{"formula": "monolayer CuYP2Se6 in the CuInP2S6 structure", "case": "with no polar displacement, on its own relaxed lattice", "xc": "LDA", "remark": "not checked against measurements", "total energy minus that of the polar form [meV per 10-atom cell]": 39.79}
{"formula": "reaction Ru(C2H5)Cp(CO)* → Ru(C2H5)(Cp)* + CO* on Ru(10-15)", "xc": "rev-vdW-DF2", "remark": "this method missed its lab check; an adsorbate's ring lies on the surface, and has nearly left its metal", "activation barrier relative to the adsorbed reactant [eV]": 0.10}
{"formula": "AlBrI2–I bond-breaking step AlBrI3* → AlBrI2* + I* on Al-terminated D023-ZrAl3(110)", "xc": "harmonic transition-state theory on optB88-vdW//rev-vdW-DF2", "remark": "the same calculation in rev-vdW-DF2 missed its lab check on barriers; no saddle, as the path falls straight to the products", "log10 of the forward rate constant in s⁻¹ at 200 °C": 11.6, "log10 of the forward rate constant in s⁻¹ at 300 °C": 11.9, "log10 of the forward rate constant in s⁻¹ at 400 °C": 12.0, "log10 of the backward rate constant in site⁻¹ s⁻¹ at 300 °C and unit coverages": 1.1}
{"formula": "SiH3N(CH3)2 on the Si-terminated CoSi2(111) surface with a precoverage of 4.0 Cp per nm²", "case": "slab cell with a surface area of 1.49 nm²", "xc": "rev-vdW-DF2", "remark": "the layer has a lower arrangement that the search missed; a rough estimate, and no saddle", "energy for the molecule to squeeze through the adlayer, with the gas-phase molecule as zero [eV]": 0.45}
{"formula": "Si(110) slab with H atoms on the remaining surface sites", "case": "band of the Si-H stretch of SiH bonded to three Si (2 modes per cell) beside the reacting site before the step SiH2Cl2(g) → SiH2Cl* + Cl* (at two bonded surface atoms (bare Si and bare Ge)), 1.3 nm² per periodic cell", "xc": "r2SCAN+rVV10", "remark": "not checked against measurements", "infrared intensity per cell for polarization perpendicular to the surface [km/mol]": 26}
{"formula": "α-cristobalite SiO2(101) with 4.9 single silanols per nm²", "case": "band of the O-H stretch of weakly hydrogen-bonded OH bonded to Si (one mode per cell) at the reacting site before the step O-Hf(C5H5)(OH)2* + H2O → O-Hf(OH)3* + CpH (earlier: HfCp(NMe2)3 binds at O-H and loses NMe2 as HNMe2, then H2O replaces the grafted group's NMe2 with OH, releasing HNMe2 (twice)), 1.6 nm² cell", "xc": "rev-vdW-DF2", "remark": "not checked against measurements", "infrared intensity per cell for polarization perpendicular to the surface [km/mol]": 10}
{"formula": "hydroxylated monoclinic ZrO2(-111), with 2.3 terminal OH, 2.3 bridging OH and 2.3 H2O per nm²", "case": "reaction O-H* + AlCl3 → O-AlCl2* + HCl (first ligand exchange), 1.33 nm² cell", "xc": "HSE06-D3(BJ)//r2SCAN+rVV10", "remark": "not checked against measurements; includes a rearrangement of the surface", "E_ads before reaction (negative = bound) [eV]": -3.70}
{"formula": "amorphous In-Zn-O with In:Zn = 1:3", "case": "O atom (neighbours Zn at 1.95 Å (which has 4 O), Zn at 2.03 Å (5 O), Zn at 2.11 Å (4 O), In at 2.19 Å (5 O); 1.75 Å from the defect) at an O vacancy (charge +2; the missing O was bonded to 1 In and 2 Zn; nearest metals Zn at 2.2 Å, In at 2.2 Å, Zn at 2.2 Å, Zn at 2.5 Å and Zn at 2.8 Å), broadening width 1 eV, energies corrected to reproduce the experimental peak in ZnO", "xc": "r2SCAN with half a core hole", "remark": "such values missed their lab check; a learned potential made the glass", "O K-edge absorption onset at a cross section of 0.25 Mb [eV]": 531.34, "spectral centroid Ec of the oxygen K-edge absorption in the range 528 to 548 eV [eV]": 538.47, "energy of the 1st of 4 peaks in the oxygen K-edge X-ray absorption spectrum [eV]": 533.3, "position of the 2nd of 4 oxygen K-edge absorption peaks [eV]": 536.9, "oxygen K-edge NEXAFS peak position (3rd peak out of 4) [eV]": 539.5, "position of the 4th of 4 absorption peaks at the O K edge [eV]": 544.7}
{"formula": "glassy SnO2", "case": "reaction Sn-O + NH3 → Sn-NH2 + H-O of one molecule with one Sn-O bond, one typical bond, r = 2.07 Å, θ(Sn–O–Sn) = 113°/128° to it, nearest neighbors of attacked Sn: 5 O, of leaving O: 3 Sn", "xc": "r2SCAN on r2SCAN+rVV10 geometries", "remark": "barely checked against measurements; a learned potential made the glass; other bonds change too; probably about 0.2 eV too low, to judge by coupled cluster on molecules; the search is unsure in glasses with a metal; includes the molecule's move from another atom, where it may react more easily; the attacked bond doesn't fully break", "activation energy relative to the molecule's lowest-energy state next to the bond [eV]": 1.29}
{"formula": "on Rh(100), the step Rh(cyclo-CCHCHCHCH)(a) → Rh(a) + cyclo-CCHCHCHCH(a)", "xc": "r2SCAN+rVV10//rev-vdW-DF2", "remark": "this method puts whole depositions too far uphill; an adsorbate's ring lies on the surface, and has nearly left its metal", "ΔE of reaction with adsorbates at infinite separation [eV]": 0.58}
{"formula": "otherwise H-covered cubic SiC(001)-2×1 (3C polytype)", "case": "reaction SiHCl3(g) → SiCl3* + H* (dissociative adsorption) at the two atoms of one dimer (bare Si and bare Si), in-plane supercell area 1.52 nm²", "xc": "transition-state theory on rev-vdW-DF2//r2SCAN+rVV10", "remark": "r2SCAN+rVV10 missed its lab check on barriers", "log10 of the number of barrier crossings per second per free site from the gas at 1 Torr, 1100 °C": 1.6, "log10 of the number of barrier crossings per second per free site from the gas at 1 Torr, 1350 °C": 1.7, "log10 of the number of barrier crossings per second per free site from the gas at 1 Torr, 1600 °C": 1.8, "lg(k/s⁻¹), adsorbed state → TS, at 1100 °C": 11.1, "lg(k/s⁻¹), adsorbed state → TS, at 1350 °C": 11.3}
{"formula": "aqueous cleavage of the Ga-O bond of Ga(OH)2(H2O)-OSn(OH)3 (a cluster model of an oxide of In, Ga, Zn or Sn, such as IGZO or ITO) by oxalic acid", "case": "1 M etchant, 3 more waters treated explicitly, bond from the metal to the incoming group forms first", "xc": "r2SCAN-D4/SMD//B3LYP-D4", "remark": "this method missed its lab check; includes the metal's uptake of water; the metal may hold too few waters; forms with a further bridge, which can be much lower, were left out", "Gibbs free energy of the reactant complex relative to the separated reactants at 25 °C [kJ mol⁻¹]": -97.5, "free energy of intermediate 1 (bond not yet cleaved, new ligand other than water bound to the metal) at 25 °C with respect to the separated reactants [kJ mol⁻¹]": -106.8, "free energy of the third transition state (Ga-O bond breaking) with respect to the isolated reactants at 25 °C [kJ mol⁻¹]": -91.7}
{"formula": "F-terminated monoclinic HfO2(001) (7.6 bridging F/nm²)", "case": "surface Hf atom (bonded to 5 O and F, and to 2 F of the adsorbate; 1.4 Å below the adsorbate-free surface's top heavy atom) beside reacted F2 (split into 2 × F (on Hf)), 0.95 nm⁻² coverage", "xc": "HSE06 ΔSCF on r2SCAN+rVV10 geometries", "remark": "its lab check passed, but had no case like this; one of several forms of this termination; the surface is metastable, as it has a lower form; other products may be lower; less sure for a transition metal in a compound", "Hf 4f7/2 binding energy shift relative to the substrate peak [eV]": 0.18}
{"formula": "HfN", "sg": "Fm-3m", "case": "dissolved Sc, rich limits set by the pure elements or spontaneous vacancies, ignoring other compounds", "xc": "RPBE on r2SCAN geometries", "remark": "the same calculation in r2SCAN missed its lab check", "activation energy for Hf-vacancy-mediated diffusion at equilibrium under Hf-rich conditions, referenced to the most stable site [eV]": 5.13, "equilibrium activation energy for diffusion by the Hf vacancy mechanism, relative to its most stable site (N-rich limit) [eV]": 4.36}
{"formula": "amorphous In-Ga-O with In:Ga = 1:1", "case": "Ga atom (bonded to 4 O; 3.67 Å from the defect) at interstitial H (charge -1; as a hydroxyl; nearest metals Ga at 2.6 Å, In at 2.7 Å, In at 2.9 Å, In at 2.9 Å and Ga at 2.9 Å)", "xc": "r2SCAN", "remark": "not checked against measurements; a learned potential made the glass; metals trap two of the electrons, and in HSE06 such forms are almost never as stable as charge +1; without the cell's charged background, about 0.2 eV higher per unit of positive charge; with the core hole its sign may differ", "Ga 1s BE shift (initial state only) vs. mean Ga BE of the defect-free film [eV]": 0.00, "Ga 1s binding energy shift in the initial-state approximation, relative to the same atom without the defect [eV]": -0.02}
{"formula": "tetragonal (P42/nmc) HfO2 with Ba on 3.12% of the cation sites and Mo on 3.12% of the cation sites", "case": "stress-free, one quasi-random Hf30BaMoO64 cell", "xc": "PBEsol", "remark": "not checked against measurements; the tetragonal cell is distorted, and is tetragonal only on average", "one third of the trace of the optical dielectric tensor": 5.20}
{"formula": "TiN (titanium mononitride)", "sg": "No. 225", "case": "Rh diffusing by the vacancy mechanism, Ti-site substitutional–vacancy pair, vacancy also on the Ti site", "xc": "r2SCAN", "remark": "this method missed its lab check", "activation energy for diffusion with a frozen-in vacancy concentration [eV]": 2.79}
{"formula": "the gas-phase dissociative electron attachment e⁻ + SiF3(NHtBu) → SiF2(NHtBu)⁻ + F", "xc": "CCSD(T)//ωB97X-D3(BJ)", "remark": "not checked against measurements", "thermochemical reaction threshold ΔE(0 K) [eV]": 5.33}
{"formula": "amorphous In-Zn oxide (In:Zn = 5:1)", "case": "Zn atom (bonded to 4 O at 1.89 to 2.09 Å), defect-free, quenched sample 7", "xc": "r2SCAN", "remark": "such values missed their lab check; a learned potential made the glass", "C_Q(⁶⁷Zn) [MHz]": 24.8, "electric field gradient asymmetry parameter": 0.61}
{"formula": "AlSb (F-43m) with Se on 1.56% of the Sb sites (2.7×10²⁰ cm⁻³)", "case": "periodic array of neutral dopants, at the undoped r2SCAN+rVV10 lattice, no spin-orbit coupling", "xc": "r2SCAN", "remark": "not checked against measurements; its carriers are neither clearly free nor bound; the conduction band edge is ill-defined", "shift with doping of the lowest-lying state of the split conduction band minimum (CBM) [eV]": -0.091, "spectral weight of the lowest level of the split conduction band edge [%]": 51, "energy shift on doping of the second-lowest component of the split conduction band minimum [eV]": 0.064, "spectral weight carried by the second-lowest level arising from the conduction-band-edge splitting [%]": 48}
{"formula": "NbAl3 (niobium trialuminide)", "sg": "No. 139", "case": "Sc diffusing by the vacancy mechanism, Al-site substitutional–vacancy pair, vacancy also on the Al site", "xc": "optB86b-vdW on r2SCAN geometries", "remark": "the same calculation in r2SCAN missed its lab check", "activation energy for diffusion with a frozen-in vacancy concentration [eV]": 1.15}
{"formula": "amorphous In-Ga-Zn oxide (In:Ga:Zn = 3:2:1)", "case": "In atom (bonded to 6 O; 2.65 Å from the defect) at an O vacancy (charge +2; the missing O was bonded to 1 In, 1 Ga and 2 Zn; nearest metals Ga at 2.3 Å, Zn at 2.3 Å, Zn at 2.5 Å, In at 2.6 Å and Zn at 3.1 Å)", "xc": "HSE06 on r2SCAN geometries", "remark": "such values missed their lab check, which had only other elements; a learned potential made the glass", "¹¹⁵In quadrupolar coupling constant C_Q [MHz]": -220}
{"formula": "O interstitial defect near the Al2SiO5–GaN(0001) interface", "case": "5.4 Å into the GaN from interface 2, the N face, (000-1), of GaN against Al2SiO5, bonded to 4 Ga at charge +2, bonded to 3 Ga at charge -2", "xc": "HSE06", "remark": "one site in one model; this method missed its lab check", "ε(0/-2) − E_VBM, GaN [eV]": 2.87, "conduction band minimum of GaN minus the (0/-2) charge transition level [eV]": 0.34, "thermodynamic charge-state transition energy (0/-2) measured from the valence band top of amorphous Al2SiO5 [eV]": 3.82, "Ec − E(0/-2), amorphous Al2SiO5 [eV]": 1.90}
{"formula": "AgCl(100)", "case": "reaction Ag(hfac)* → Ag vacancy + Ag(hfac)(g) at a top Ag atom (originally bonded to 4 Cl), 1.81 nm² cell", "xc": "rev-vdW-DF2//r2SCAN+rVV10", "remark": "not checked against measurements; includes a rearrangement of the surface; the whole slab distorted, so it may not be the real surface", "ΔE_des of the etch product [eV]": 1.95}
{"formula": "H-terminated Ge(001)-(2×1)", "case": "neutral In atom on Ge's site, in-plane supercell area 1.28 nm²", "xc": "rev-vdW-DF2//r2SCAN+rVV10", "remark": "r2SCAN+rVV10 missed its lab check", "ΔE(9→6), negative when favorable [eV]": 0.00, "surface segregation energy from atomic layer 9 to atomic layer 1 (top layer = 1), with the site's H displaced to the gas as ½ H2, negative if favourable [eV]": -0.05}
{"formula": "bilayer of one H-WTe2 layer on one polar CuInP2S6 layer", "case": "√3×√3 on 1×1 cells, rotated by 30°, the polar layer strained to fit, the polar layer's dipole towards H-WTe2, which lies on its side with the Cu", "xc": "rev-vdW-DF2 with spin-orbit coupling", "remark": "not checked against measurements", "valence band offset (H-WTe2's edge minus the polar layer's) [eV]": 1.252, "valence band edge of H-WTe2 relative to the vacuum below the polar layer [eV]": -5.241, "conduction band offset (H-WTe2's edge minus the polar layer's) [eV]": 0.297, "conduction band edge of H-WTe2 relative to the vacuum below the polar layer [eV]": -4.433}
{"formula": "hfacH* → hfac* + H* on Ir(100)", "case": "Hhfac: hexafluoroacetylacetone (enol), hfac: hexafluoroacetylacetonate", "xc": "rev-vdW-DF2", "remark": "this method missed its lab check", "activation barrier relative to the adsorbed reactant [eV]": 0.85, "Ea,app (from the gas-phase reactant) [eV]": -1.58}
{"formula": "MoO2I2* → MoO2I* + I* on Mo(321) precovered with 16.2 B/nm²", "case": "slab cell with a surface area of 1.11 nm²", "xc": "optB88-vdW//rev-vdW-DF2", "remark": "the same calculation in rev-vdW-DF2 missed its lab check on clean surfaces' barriers; it may split as it lands; the search may have missed a lower arrangement of the layer; no saddle was found on the path", "forward barrier on the proposed reaction coordinate, measured from the adsorbed reactant [eV]": 0.04}
{"formula": "β-Si3N4", "sg": "P63/m", "case": "Ge on Si's site next to Hf on Si's site, net spin 1 μB at charge -1 and 0 μB at charge -2, in a metastable form at charge -2", "xc": "DD-r2SCAN", "remark": "one charge is never the lowest (negative U); such barriers missed their lab check, and real ones can be far lower", "classical e⁻ capture barrier (CCD curve crossing, q_initial = -1) [eV]": 0.00, "Marcus barrier for electron capture in charge state -1 [eV]": 0.01}
{"formula": "an O vacancy with added 2 H near the interface of amorphous Al2O3 on amorphous SiO2", "case": "0.5 Å into the amorphous SiO2 from interface 1", "xc": "HISS", "remark": "one site in one model; a lower state of another sort isn't counted; the passivant doesn't stay bonded at the defect; includes a wider rearrangement of the stack; an unsure charge correction; not checked against measurements", "energy released on binding 2 free H atoms, for EF = E_VBM of amorphous Al2O3 [eV]": 11.30}
{"formula": "an extra Au atom in amorphous Pd80Si20", "case": "relaxed from the largest voids, mean over sites", "xc": "r2SCAN", "remark": "a learned potential made the glass", "QTAIM charge of Au at the equilibrium position [e]": -0.30, "VB(Au), relaxed site [Å^3]": 17.7, "m_Au at the local minimum [μB]": 0, "nearest-neighbor distance of Au in the relaxed structure [Å]": 2.56}
{"formula": "wurtzite aluminum nitride", "sg": "No. 186", "case": "N_i center, N↑ − N↓ equivalent to 1 μB at q = -2 and 0 μB at q = -3", "xc": "HSE06 + one-dimensional multiphonon theory", "remark": "one charge is never the lowest (negative U); such values missed their lab check badly, and real capture can be far faster", "direct multiphonon electron capture cross-section at 300 K, charge state -2 [cm²]": 1.7e-20, "direct multiphonon electron capture cross-section at 150 K, charge state -2 [cm²]": 1.1e-21, "direct multiphonon electron capture cross-section at 450 K, charge state -2 [cm²]": 5.5e-20, "Cn (300 K, direct multiphonon capture, defect charge q = -2 before capture) [cm³/s]": 3.5e-13, "apparent activation energy for thermally activated electron capture, from σn(T) near 300 K, capture at charge -2 [eV]": 0.08}